Computed values

crystal & symmetry & case & functional & remark & result \\
\hline
Y$_{5}$Ru$_{2}$Ga & Fmmm & Cd atom occupying a Ga lattice site, 1 in 4 & HSE12s & - & DOS within ~0.4 eV of E$_{F}$ 0.609 states/eV per atom \\
Sn$_{2}$PtS$_{3}$Se$_{3}$ & P3m1 & Ga atom occupying a Sn lattice site (site 1 of 2), 12.5% Ga & DD-RSH-CAM & doubtful & computed widest DOS gap near the Fermi level E$_{F}$ 0.450 eV; total spin magnetic moment of the cell 0.500 Bohr magnetons; largest local spin magnetic moment μ$_{spin}$ 0.116 Bohr magnetons \\